DFT results

formula, space group, system, functional, ionization potential [eV]
(100) ordered Si0.5Ge0.5O2 surface, "Cmmm, #65", 12.3 Å film, revPBE, 7.83